We ran DFT (r2SCAN) on monoclinic Sc₄PtTe [P2₁/m] and found that its density is 6.35 g/cm³, its energy above competing phases is 38 meV/atom, its cohesive energy is 4.96 eV/atom and its states at Fermi level is 0.71 per eV per atom.
When the (110) surface of Co4Au5 [I4/mmm] is calculated with DFT (r2SCAN) (remark: perhaps lowered by a distortion), the surface energy is 1.08 J/m2.
When a (112̄0)-oriented surface of hexagonal SrCoOS [P6₃mc] is calculated with r2SCAN+rVV10, the surface energy is 0.97 J/m2.
We ran DFT (r2SCAN) on a (001)-oriented surface of tetragonal Sc₄GeSe₃ [I4/mmm] and found that its surface energy is 0.65 J/m2.